Computed values

We ran r²SCAN + T-matrix and Boltzmann transport on the Na_Si defect in 4H-silicon carbide (4H, Si(k) site, q = -3, defect concentration 1×10²⁰ cm⁻³, free-carrier scattering neglected) (remark: this method missed its lab check on dopants that give free carriers) and found that its mean phonon-defect scattering rate τ⁻¹ at 2 THz from the mass perturbation VM alone is 0.0023 ns⁻¹, its mean phonon-defect scattering rate τ⁻¹ at 3 THz from the mass perturbation VM alone is 0.012 ns⁻¹, its mean phonon-defect scattering rate τ⁻¹ at 4 THz from the mass perturbation VM alone is 0.040 ns⁻¹, its mean phonon-defect scattering rate τ⁻¹ at 6 THz from the mass perturbation VM alone is 0.23 ns⁻¹, its mean phonon-defect scattering rate τ⁻¹ at 8 THz from the mass perturbation VM alone is 1.3 ns⁻¹ and its mean phonon-defect scattering rate τ⁻¹ at 12 THz from the mass perturbation VM alone is 7.7 ns⁻¹.